First-principles data

PET-OMAD-S (machine-learned potential) gives CaCd2P2 [P-3m1, #164] (remark: without LO-TO splitting) a highest phonon wavenumber at q = 0 (without LO–TO splitting) of 249 cm^-1.